{"compound": "TaTiIr10", "space_group": "Pmmm", "system": "1 + 1 superlattice", "method": "DFT-PBEsol", "ΔEf [eV atom⁻¹]": -0.43}
{"compound": "tetragonal ordered Hf0.5Zr0.5NiAuSi2", "space_group": "P-4m2", "system": "superlattice with a 2 + 2 repeat", "method": "PET-OMat-S (machine-learned potential)", "ΔEf [eV atom⁻¹]": -0.50}
{"compound": "BSe", "system": "freestanding sheet", "method": "DFT (LDA)", "ΔEf [eV atom⁻¹]": -0.12}
{"compound": "tetragonal Li-Cd-Ag compound Li2Cd2Ag", "space_group": "P4/n", "system": "superlattice with a 2 + 2 repeat", "method": "PET-MAD-S 1.6 (machine-learned potential)", "ΔEf [eV atom⁻¹]": -0.18}
{"compound": "trigonal ordered Si0.5Ge0.5S2", "space_group": "P-3m1", "system": "superlattice with a 1 + 1 repeat", "method": "rVV10", "ΔEf [eV atom⁻¹]": -0.44}
{"compound": "NbVMoAl", "space_group": "Ama2", "method": "DFT (r2SCAN)", "ΔEf [eV atom⁻¹]": -0.20}
{"compound": "trigonal Au-In-Bi compound Au2In2Bi", "space_group": "P3m1", "method": "TM", "remark": "doubtful: it includes the strain energy of another functional's geometry", "ΔEf [eV atom⁻¹]": 0.05}
{"compound": "orthorhombic ordered Pd2AgAl0.5Ga0.5", "space_group": "Pmmm", "system": "superlattice with a 2 + 2 repeat", "method": "WC", "remark": "doubtful: it includes the strain energy of another functional's geometry", "ΔEf [eV atom⁻¹]": -0.52}
{"compound": "tetragonal Cr-Co-Ga compound CrCoGa", "space_group": "I4mm", "method": "DFT-PBEsol", "ΔEf [eV atom⁻¹]": -0.10}
{"compound": "tetragonal Co-Pt-Al compound Co2PtAl3", "space_group": "P4/mmm", "method": "r²SCAN-L", "remark": "doubtful: it includes the strain energy of another functional's geometry", "ΔEf [eV atom⁻¹]": -0.68}
{"compound": "tetragonal ZrNi2Si2 (zirconium nickel silicide)", "space_group": "I4/mmm", "method": "hybrid DFT (HSE06)", "remark": "doubtful: it includes the strain energy of another functional's geometry", "ΔEf [eV atom⁻¹]": -0.88}
{"compound": "tetragonal ordered Ta0.5Nb0.5FeNi2", "space_group": "P4/mmm", "system": "superlattice with a 1 + 1 repeat", "method": "OFR2", "remark": "doubtful: it includes the strain energy of another functional's geometry", "ΔEf [eV atom⁻¹]": -0.20}
{"compound": "Mg3ZnSe2S2", "space_group": "Cmm2", "system": "1 + 1 superlattice", "method": "DFT-PBEsol", "ΔEf [eV atom⁻¹]": -1.15}
{"compound": "trigonal Hf-Ni-Cu-Ga compound Hf2Ni3CuGa2", "space_group": "P3m1", "method": "DFT (r2SCAN)", "ΔEf [eV atom⁻¹]": -0.56}
{"compound": "tetragonal Hf-Ag compound HfAg", "space_group": "P4/nmm", "method": "DFT (r2SCAN)", "ΔEf [eV atom⁻¹]": -0.12}
{"compound": "monoclinic ordered Si0.5Ge0.5SSe", "space_group": "C2/m", "system": "superlattice with a 2 + 2 repeat", "method": "SCAN+rVV10", "remark": "doubtful: it includes the strain energy of another functional's geometry", "ΔEf [eV atom⁻¹]": -0.47}
{"compound": "Rb2LaReN4", "space_group": "I-4", "method": "LAK", "remark": "doubtful: it includes the strain energy of another functional's geometry", "ΔEf [eV atom⁻¹]": -0.82}
{"compound": "orthorhombic Rh-Sn-Pb compound Rh10SnPb", "space_group": "Cmmm", "system": "superlattice with a 1 + 1 repeat", "method": "BEEF-vdW", "remark": "doubtful: it includes the strain energy of another functional's geometry", "ΔEf [eV atom⁻¹]": -0.03}
{"compound": "tetragonal MgCu2SnS4 (magnesium copper tin sulfide)", "space_group": "P-42m", "method": "MACE-MPA-0 (machine-learned potential)", "ΔEf [eV atom⁻¹]": -0.60}
{"compound": "orthorhombic Cr2NiB2 (chromium nickel boride)", "space_group": "Immm", "method": "DFT (r2SCAN)", "ΔEf [eV atom⁻¹]": -0.26}
{"compound": "Ti3Pt", "space_group": "Pm-3m", "method": "mBEEF", "remark": "doubtful: it includes the strain energy of another functional's geometry", "ΔEf [eV atom⁻¹]": -0.58}
{"compound": "chalcopyrite ZnSiAs2", "space_group": "I-42d", "method": "PET-OMAD-S+D3(BJ) (machine-learned potential)", "ΔEf [eV atom⁻¹]": -0.12, "measured": "formation enthalpy = -92.9 kJ/mol"}
{"compound": "orthorhombic ordered TaMo1.5W1.5", "space_group": "Pmmn", "system": "superlattice with a 2 + 2 repeat", "method": "PET-OMAD-S (machine-learned potential)", "ΔEf [eV atom⁻¹]": -0.09}
{"compound": "trigonal PdPt2NiSiGe", "space_group": "P3m1", "system": "superlattice with a 2 + 2 repeat", "method": "BEEF-vdW", "remark": "doubtful: it includes the strain energy of another functional's geometry", "ΔEf [eV atom⁻¹]": -0.42}
{"compound": "monoclinic Cs2BiSbTe4", "space_group": "Pm", "system": "superlattice with a 2 + 2 repeat", "method": "hybrid DFT (HSE06)", "ΔEf [eV atom⁻¹]": -0.62}
{"compound": "monoclinic Y2Hf4C3N3", "space_group": "P2/m", "system": "superlattice with a 1 + 1 repeat", "method": "hybrid DFT (HSE06)", "remark": "doubtful: it includes the strain energy of another functional's geometry", "ΔEf [eV atom⁻¹]": -1.45}
{"compound": "cubic La-Ag-Pb compound La2AgPb", "space_group": "Fm-3m", "method": "DFT (r2SCAN)", "ΔEf [eV atom⁻¹]": -0.54}
{"compound": "hexagonal Ag-Cu-In compound AgCu6In", "space_group": "P-6m2", "method": "TM", "remark": "doubtful: it includes the strain energy of another functional's geometry", "ΔEf [eV atom⁻¹]": 0.03}
{"compound": "tetragonal Hf-Sc-Au compound HfSc2Au", "space_group": "P4/mmm", "method": "PET-OMat-S (machine-learned potential)", "ΔEf [eV atom⁻¹]": -0.38}
{"compound": "cubic Cu-Li compound Cu3Li", "space_group": "Pm-3m", "method": "DFT (LDA)", "remark": "doubtful: it includes the strain energy of another functional's geometry", "ΔEf [eV atom⁻¹]": -0.01}
{"compound": "monoclinic K2BiSbS2Te2", "space_group": "P21/m", "system": "superlattice with a 2 + 2 repeat", "method": "DFT (LDA)", "remark": "doubtful: it includes the strain energy of another functional's geometry", "ΔEf [eV atom⁻¹]": -0.69}
{"compound": "rhombohedral ordered CsSn0.5Ge0.5I3", "space_group": "R3m", "system": "superlattice with a 2 + 2 repeat", "method": "PET-OMat-S (machine-learned potential)", "ΔEf [eV atom⁻¹]": -1.02}